{"formula": "Au₅Sn", "sg": "R32", "case": "under biaxial strain of +1.5% in the (0001) plane", "xc": "PBEsol", "remark": "doubtful: the k-mesh, or the interpolation on it, may be too coarse", "density of electronic states g(E) within roughly 0.2 eV on either side of the Fermi level [states/eV per atom]": 0.304, "elastic strain energy [meV/atom]": 4.194}
{"formula": "Ir₄AgCu", "sg": "Amm2", "xc": "r2SCAN+SOC", "density of electronic states g(E) within roughly 0.2 eV on either side of the Fermi level [states/eV per atom]": 1.114}